Within LAK with a full core hole on r2SCAN geometries, an O atom (neighbours Ga at 1.88 Å (which has 4 O), In at 2.14 Å (5 O), In at 2.19 Å (5 O)) in amorphous InGaZnO4 of low density (4.75 g/cm³) (defect-free, quenched sample 4, 1 eV broadening, energy scale calibrated to ZnO's measured peak) (remark: such values missed their lab check; a learned potential made the glass) is found to have an oxygen K-edge XAS onset (0.25 Mb cross-section threshold) of 531.56 eV, a normalized first moment of the O K-edge XAS spectrum over 528–548 eV of 538.29 eV, an energy position of peak 1 of 5 in the O K-edge X-ray absorption near-edge structure of 534.0 eV, an O K-edge absorption peak energy (2nd of 5 peaks) of 536.3 eV, an E_peak (O K-edge absorption, peak 3 of 5) of 538.7 eV and a 4th peak energy in O K-XANES (of 5 peaks) of 540.8 eV.